First-principles data

Within r2SCAN, the (Oᵢ–Oᵢ) defect complex in sapphire (Al₂O₃) (charge 0, C2 symmetry, local vibrational mode: the highest of 4 found about its light atoms) (remark: the structure may be metastable in r2SCAN) is found to have a share of the mode's kinetic energy (on the other of the defect's two O) of 0.31, a share of the mode's kinetic energy (on an O 1.37 Å from the defect's O, the higher in share of 2 such) of 0.30, a share of the mode's kinetic energy (on one of the defect's two O) of 0.18, a share of the mode's kinetic energy (on an O 1.37 Å from the defect's O, the lower in share of 2 such) of 0.18 and an angle of the motion from the c axis (for the other of the defect's two O) of 21 degrees.
Within r2SCAN, interstitial H next to interstitial H in zinc-blende SiGe (F-43m) (an ordered alloy, charge 0, C2v symmetry, local vibrational mode: the 2nd highest of 4, mainly a rattling of the whole H2 molecule) is found to have a share of the mode's kinetic energy (on the other of the defect's two H) of 0.55, a share of the mode's kinetic energy (on one of the defect's two H) of 0.42 and an angle of the motion from a ⟨111⟩ direction (for the other of the defect's two H) of 18 degrees.
Within r2SCAN, the (Hᵢ–C_O) defect complex in monoclinic HfO₂ (charge +3, at a 3-fold site of O, C1 symmetry, local vibrational mode: the 4th highest of 5) is found to have a share of the mode's kinetic energy (on the defect's C) of 0.59, a share of the mode's kinetic energy (on an O 1.43 Å from the defect's C) of 0.28 and a share of the mode's kinetic energy (on an O 1.45 Å from the defect's C) of 0.09.
The (O_N–Be_Ga) defect complex in GaN (charge 0, C3v symmetry, local vibrational mode: the 4th highest of 4, shared by the defect's Be and O, in a phonon gap) was studied in r2SCAN, where its share of the mode's kinetic energy (on a Ga 1.96 Å from the defect's O, the 2nd highest in share of 3 such) equals 0.02, its share of the mode's kinetic energy (on a Ga 1.96 Å from the defect's O, the 3rd highest in share of 3 such) equals 0.02 and its angle of the motion from the c axis (for the defect's Be) equals 0 degrees.
The (Hᵢ–Li_Zn) defect complex in InGaZnO₄ (P2/m, monoclinic) (Ga and Zn ordered in rows, charge 0, C1 symmetry, local vibrational mode: the 3rd highest of 3, a bend or wag of H across its bond to O) was studied in r2SCAN, where its share of the mode's kinetic energy (on the defect's H) equals 0.93 and its share of the mode's kinetic energy (on an O 1.00 Å from the defect's H) equals 0.05.
Within r2SCAN, the (Fᵢ–P_Si) defect complex in alpha-quartz SiO₂ (charge +1, C1 symmetry, local vibrational mode: the only one, mainly a stretch of O-P) (remark: may lie within the host's longitudinal optical band) is found to have a share of the mode's kinetic energy (on an O 1.51 Å from the defect's P) of 0.46, a share of the mode's kinetic energy (on the defect's P) of 0.15 and a share of the mode's kinetic energy (on a nearby O) of 0.08.
Within r2SCAN, a vacancy of Si next to interstitial F in diamond cubic Si (Fd-3m) (charge -1, Cs symmetry, local vibrational mode: the only one, mainly a stretch of Si-F) (remark: the ground state's spin is unsure) is found to have a share of the mode's kinetic energy (on the defect's F) of 0.58, a share of the mode's kinetic energy (on a Si 1.62 Å from the defect's F) of 0.41 and an angle of the motion from a ⟨111⟩ direction (for the defect's F) of 4 degrees.
Within r2SCAN, the (Hᵢ–P_Ge) defect complex in Ge (at the measured lattice, charge 0, C3v symmetry, local vibrational mode: the 4th highest of 4) (remark: the structure may be metastable in r2SCAN) is found to have a share of the mode's kinetic energy (on the defect's P) of 0.23, a share of the mode's kinetic energy (on a Ge 2.38 Å from the defect's P, the highest in share of 3 such) of 0.10, a share of the mode's kinetic energy (on a Ge 2.38 Å from the defect's P, the 2nd highest in share of 3 such) of 0.10, a share of the mode's kinetic energy (on a Ge 2.38 Å from the defect's P, the 3rd highest in share of 3 such) of 0.10 and an angle of the motion from a ⟨111⟩ direction (for the defect's P) of 0 degrees.
Within r2SCAN, Mg on Si's site in 4H-SiC (P63mc) (4H polytype, charge -2, C3v symmetry, local vibrational mode: the 3rd highest of 4, mostly of atoms other than the defect's Mg, degenerate, in a phonon gap) is found to have a share of the mode's kinetic energy (on a C 2.08 Å from the defect's Mg, the higher in share of 2 such) of 0.35, a share of the mode's kinetic energy (on a C 2.08 Å from the defect's Mg, the lower in share of 2 such) of 0.28 and a share of the mode's kinetic energy (on the defect's Mg) of 0.09.
N on O's site next to O on N's site in Si2N2O (Cmc21) (charge 0, C1 symmetry, local vibrational mode: the highest of 2, an asymmetric Si-N-Si stretch) was studied in r2SCAN, where its share of the mode's kinetic energy (on the defect's N) equals 0.76, its share of the mode's kinetic energy (on a Si 1.59 Å from the defect's N) equals 0.13 and its share of the mode's kinetic energy (on a Si 1.63 Å from the defect's N) equals 0.06.
Within r2SCAN, the (Hf_Si–C_Si) defect complex in beta-Si₃N₄ (charge -1, C1 but nearly Cs symmetry, local vibrational mode: the only one, mainly a stretch of N-C) is found to have a share of the mode's kinetic energy (on the defect's C) of 0.55, a share of the mode's kinetic energy (on an N 1.38 Å from the defect's C) of 0.40 and an angle of the motion from the c axis (for the defect's C) of 90 degrees.
The Nᵢ defect in c-BN (charge -1, D2d symmetry, local vibrational mode: the 2nd highest of 2, degenerate) was studied in r2SCAN, where its share of the mode's kinetic energy (on the defect's N) equals 0.52, its share of the mode's kinetic energy (on a B 1.39 Å from the defect's N, the higher in share of 2 such) equals 0.22, its share of the mode's kinetic energy (on a B 1.39 Å from the defect's N, the lower in share of 2 such) equals 0.21 and its angle of the motion from a ⟨110⟩ direction (for the defect's N) equals 3 degrees.